Simulation summary

Q: What does r2SCAN meta-GGA give for interstitial Ru in borosilicate glass at 4 B : 15 Si (+3 charge state, Fermi level at the middle of the gap, averaged over supercells using the most stable site in each) (remark: not checked against measurements; the glass is a bond-switching model)?
A: The solution energy referenced to bulk Ru is 11.07 eV and the dissolution energy with respect to a free Ru atom is 4.80 eV.

Task: estimate the GGA-PBEsol result for the band of the rock of CH3 bonded to C (the 2nd highest in wavenumber of 3 such; 2 modes per cell) at the reacting site after the step AsH2C(CH3)3(g) → AsHC(CH3)3* + H* (at two bonded surface atoms (bare Al and bare As)) on clean AlAs(110) (A_cell = 1.4 nm²) (remark: not checked against measurements; the product may have lower forms).
Answer: surface-normal component of the infrared intensity per cell 1.2 km/mol

Q: What does HSE06 on r²SCAN geometries give for an O atom (bonded to 2 In and 1 Ga; 2.68 Å from the defect) at interstitial H (charge -1; as H on metal; nearest metals Zn at 1.6 Å, In at 2.0 Å, In at 2.4 Å, Zn at 2.8 Å and Ga at 3.7 Å) in amorphous oxide with a metal composition of In:Ga:Zn = 2:1:1 (remark: such values missed their lab check; a learned potential made the glass; usually not the lowest form at this charge; includes a lasting rearrangement of the glass)?
A: The oxygen-17 quadrupolar coupling C_Q is 5.63 MHz.

Q: What does DD-PBE0 on HSE06 geometries give for an Al self-interstitial in aluminium nitride (charge +2, spin 1/2, about C3v symmetry, nucleus: N with 4 Al at 1.87 to 1.89 Å, 5.7 Å from the atom with the most spin, mean of 3 alike) (remark: this charge is never the stable one)?
A: The e²Qq/h (¹⁴N) is -0.17 MHz and the atomic spin population (Voronoi partitioning) is 0.006 electrons.

Q: What does ωB97X-D3(BJ) give for the transition state of the gas-phase oxidative addition MoCp2 + CH3OH → MoH(CH3O)Cp2 (singlet-state reaction)?
A: The imaginary frequency magnitude is 1335 cm^-1 and the Hirshfeld partial charge summed over the first reactant's atoms is 0.17 e.

Task: estimate the HSE06 hybrid DFT result for Sn on Pb's site in tetragonal PbTiO3 [P4mm] (with the pure elements as reservoirs) (remark: not checked against measurements).
Answer: formation energy (EF = Eg/2) 0.18 eV, energetically most favorable charge state, Fermi level halfway between VBM and CBM 0.00 e, defect formation energy ΔHD,q (q = +2, EF = EV) -1.85 eV and defect formation energy ΔHD,q (q = 0, EF = EV) 0.18 eV

Q: What does LAK ΔSCF on r²SCAN geometries give for an O atom (neighbours Ga at 1.82 Å (which has 4 O), In at 2.07 Å (4 O), In at 2.20 Å (5 O); 2.48 Å from the defect) at interstitial H (charge -1; as H on metal; nearest metals In at 2.0 Å, In at 2.0 Å, Zn at 2.4 Å, Zn at 2.9 Å and In at 3.1 Å) in low-density amorphous InGaZnO4 (5.53 g/cm³) (remark: not checked against measurements; a learned potential made the glass; usually not the lowest form at this charge; without the cell's charged background, about 0.2 eV higher per unit of positive charge)?
A: The core-electron binding energy shift ΔCEBE of O 1s from the O mean in the defect-free film is -0.40 eV.

Task: estimate the HSE06 hybrid DFT result for a Sb atom occupying a Ta lattice site in B-tantalum(V) oxide [C2/c] (using elemental reference phases for the atomic chemical potentials) (remark: a hybrid suits this metal reservoir poorly; not checked against measurements).
Answer: formation energy (EF = Eg/2) 5.75 eV, energetically most favorable charge state, Fermi level halfway between VBM and CBM 0.00 e, defect formation energy ΔHD,q (q = +2, EF = EV) 4.83 eV, defect formation energy ΔHD,q (q = +1, EF = EV) 5.12 eV, defect formation energy ΔHD,q (q = 0, EF = EV) 5.75 eV and defect formation energy ΔHD,q (q = -2, EF = EV) 13.40 eV

Q: What does PBE0-D3(BJ)//ωB97X-D3(BJ) give for the reaction SnF4(OH2)(g) + e⁻ → SnF3(OH2)⁺(g) + F⁻(g) + e⁻ (remark: not checked against measurements)?
A: The thermochemical onset at 0 K is 9.62 eV.

Task: estimate the harmonic transition-state theory on RPBE//rev-vdW-DF2 result for the reaction CHCO* → CHC* + O* on Mo(321).
Answer: log10 of the forward rate constant in s⁻¹ at 200 °C 8.7, log10 of the forward rate constant in s⁻¹ at 300 °C 9.5, log10 of the forward rate constant in s⁻¹ at 400 °C 10.1 and 300 °C reverse rate constant per site at unit coverages, log10(k/s⁻¹) -4.8

Task: estimate the PBE0-D3(BJ)//ωB97X-D3(BJ) result for the electron-attachment-induced fragmentation of vapor-phase FeI(CO) into Fe(CO)⁻ and neutral I (remark: not checked against measurements).
Answer: thermochemical onset at 0 K 2.85 eV

Q: What does PBEsol + transition-state theory with r²SCAN vibrations give for interstitial Si in TiSi [Pnma] (remark: the same calculation in r2SCAN missed its lab check on diffusion in compounds)?
A: The log10 Dd ∥ a (defect diffusivity in cm²/s, T = 300 °C) is -7.9.

Q: What does ωB97M-V//ωB97X-D3(BJ) give for the gas-phase dissociative ionization e⁻ + Nb(OEt) → Nb + OEt⁺ (rearranged) + 2 e⁻ (remark: not checked against measurements)?
A: The thermochemical onset at 0 K is 10.39 eV.

Task: estimate the ωB97M-V//ωB97X-D3(BJ) result for O2CH⁻ formation from Ru(O2CH)2 by gas-phase DEA with loss of neutral Ru(O2CH) (remark: not checked against measurements).
Answer: thermochemical onset at 0 K 0.99 eV

Task: estimate the r2SCAN meta-GGA result for interstitial O in indium monophosphide (q = 0) (remark: such values missed their lab check, which had only other elements; one k-point can split like atoms by about 0.3 eV).
Answer: initial-state chemical shift of the phosphorus 2p binding energy for one atom 4.3 Å from the centre of the defect, referenced to the perfect lattice 0.02 eV, initial-state chemical shift of the indium 3d binding energy for one atom 4.4 Å from the centre of the defect, referenced to the perfect lattice 0.04 eV, initial-state chemical shift of the phosphorus 2p binding energy for one atom 4.4 Å from the centre of the defect, referenced to the perfect lattice 0.02 eV, initial-state chemical shift of the phosphorus 2p binding energy for one atom 5.1 Å from the centre of the defect, referenced to the perfect lattice -0.10 eV and initial-state chemical shift of the indium 3d binding energy for one atom 5.4 Å from the centre of the defect, referenced to the perfect lattice -0.09 eV

Task: estimate the RPBE on r²SCAN+rVV10 geometries result for single W atom on freestanding pristine monolayer 1T-PtS2 (remark: the same calculation in r2SCAN+rVV10 missed its lab check; may not be converged).
Answer: Eb at the lowest-energy site, relative to the free atom (positive = bound) 5.44 eV and energy at the penetration transition state, referenced to the free atom -3.46 eV

Task: estimate the PBE0-D3(BJ) result for the gas-phase reaction InCl2(NEtMe) → InCl(NEtMe) + Cl (remark: not checked against measurements).
Answer: BDE at 298 K 356.3 kJ mol⁻¹ and reaction entropy ΔSr (298 K, 1 bar) 157 J/(mol K)

Q: What does rev-vdW-DF2 give for the reaction IrCl(CO)3(g) + 1/4 N2H4(g) → Ir(s) + 3 CO(g) + 1/4 N2(g) + HCl(g) (remark: this method missed its lab check, putting depositions too far uphill)?
A: The ΔEel for the reaction is 1.88 eV, the reaction free energy ΔG(T = 200 °C, pi = 1 bar for each gas) is -0.32 eV, the reaction free energy ΔG(T = 300 °C, pi = 1 bar for each gas) is -0.72 eV and the reaction free energy ΔG(T = 400 °C, pi = 1 bar for each gas) is -1.12 eV.

Task: estimate the HSE06+rVV10 on r²SCAN+rVV10 geometries result for one V atom on free-standing monolayer 1T-SnS2 with two S vacancies, one in each face and as close as they can be (remark: the same calculation in r2SCAN+rVV10 missed its lab check; may not be converged).
Answer: energy at the penetration transition state, referenced to the free atom -3.43 eV and relative energy of the pass-through transition state (zero: adatom on pristine sheet) 0.61 eV

Task: estimate the PBE0-D3(BJ)//ωB97X-D3(BJ) result for the gas-phase dissociation GaCl2(OH) → GaCl2 + OH (remark: not checked against measurements).
Answer: BDE at 0 K 4.06 eV

Q: What does r²SCAN+rVV10 give for wurtzite Ga0.75Sc0.25N containing 2.08 at.% lanthanum relative to total cations (zero stress, one Ga35Sc12LaN48 SQS supercell, best unconstrained minimum-energy path found for switching 48 f.u.)?
A: The cell volume per cation at the saddle point is 24.86 Å3, the c/a ratio at the saddle point is 1.609 and the calculated bandgap (at the transition state) is 2.40 eV.

Q: What does HSE06 hybrid DFT give for Ti on In's site with added H near the interface of amorphous Al2O3 on amorphous In3GaZn2O8 (2.3 Å into the amorphous In3GaZn2O8 from interface 1) (remark: one site in one model; not checked against measurements)?
A: The energy required to remove the H atom to a free atom, with the Fermi level at the VBM of amorphous In3GaZn2O8 is 5.28 eV, the binding energy Eb referenced to an isolated H atom, positive for a bound state, for the Fermi level at the middle of the amorphous In3GaZn2O8 band gap is 4.15 eV and the energy released on binding a free H atom, with the Fermi level at the conduction-band minimum of amorphous In3GaZn2O8 is 3.02 eV.

Task: estimate the HSE06 ΔSCF on r²SCAN+rVV10 geometries result for an N atom (in C9H24HfN3; bonded to 2 C and Hf; one of 2 alike) of the adsorbed product of the step O-H* + Hf(NEtMe)4 → O-Hf(NEtMe)3* + HNEtMe on amorphous SiO2 with 4.1 OH per nm² (coverage 0.69 per nm²) (remark: its lab check passed, but had no case like this; one small patch, and a learned potential made the glass; the surface is metastable, as it has a lower form; the product may have lower forms).
Answer: binding energy Eb of the nitrogen 1s level with respect to the vacuum level of the surface without adsorbates (calibrated to one measured line) 403.34 eV

Task: estimate the r²SCAN+rVV10 result for ZrO2:Sc,Nb (6.25 and 6.25 cat%, respectively) in the monoclinic P21/c phase (fully relaxed, single Zr28Sc2Nb2O64 SQS) (remark: not checked against measurements).
Answer: shortest edge length of the pseudo-cubic unit cell 5.111 Å, bpc (apc ≤ bpc ≤ cpc) 5.216 Å and max(apc, bpc, cpc) 5.276 Å